According to r2SCAN meta-GGA, Pd₉Sn₂Te (P4/mmm, #123) has a zz component of the Sn electric-field-gradient tensor in its principal axis system of -1.08 ×10²¹ V/m², a (V_xx − V_yy)/V_zz at the Sn site of 0.00, a zz component of the Te electric-field-gradient tensor in its principal axis system of 12.9 ×10²¹ V/m² and a (V_xx − V_yy)/V_zz at the Te site of 0.00.
According to r2SCAN+U, FrMo₂O₆ (Fd-3m, #227) has a Mo local moment of 0.33 μB.